Simulation summary

Calculations on Ge_{Zn} in wurtzite-stannite CZGS [Pmn21] with r2SCAN with HSE06 band edges (remark: further charges may be stable) yield a transition level above valence band (+2/+1) of 0.33 eV, a transition level below conduction band (+2/+1) of 1.44 eV, a transition level above valence band (+1/0) of 0.52 eV and a transition level below conduction band (+1/0) of 1.25 eV. Calculations on Ir on V's site in IrV3O9 [C2/c] (site 4e at 0 0.47 0.25) with r2SCAN with HSE06 band edges (remark: further charges may be stable) yield a unpaired electrons (charge 0) of 0.00, a unpaired electrons (charge -1) of 1 and a unpaired electrons (charge -2) of 0.00. Calculations on Ca_{Si} in 4H-silicon carbide (site at 0 0 0, multiplicity 2, Wyckoff letter a) with DD-RSH-CAM (remark: further charges may be stable) yield a zero phonon line (hole capture at charge -2) of 1.82 eV, a relaxation energy (hole capture at charge -2) of 0.40 eV, a mean phonon energy (hole capture at charge -2) of 65 meV, a lower bound on the Huang Rhys factor (hole capture at charge -2) of 6.2, a classical barrier to nonradiative capture (hole capture at charge -2) of 1.26 eV and an emission peak if radiative (hole capture at charge -2) of 1.42 eV. Calculations on the (110) facet of α-manganese orthogermanate (outermost layer 2 O, subsurface GeO) with r2SCAN+U yield a moment within spheres of topmost atoms (Mn) of 3.08 μB. Calculations on F on O's site in scheelite SrWO4 [I41/a] with r2SCAN with HSE06 band edges yield a unpaired electrons (charge +1) of 0.00, a unpaired electrons (charge 0) of 1 and a unpaired electrons (charge -1) of 0.00. With r2SCAN+rVV10, we obtain for one cadmium and one gallium atom with their lattice sites swapped in GaCdSbS [R3m] (charge: 0) an energy to exchange two nearby atoms of 1.26 eV. Calculations on the (110) facet of NdTlP2S7 [P21/c] (outermost layer S, subsurface TlS, from the bulk band edges) with HSE06 hybrid DFT (remark: 4f levels left out) yield an electron affinity of 3.38 eV. With r2SCAN meta-GGA, we obtain for the (1-10) surface of Ag2F5 [P-1] (ending in F over F and Ag2F2, from the bulk band edges) an electron affinity of 7.71 eV.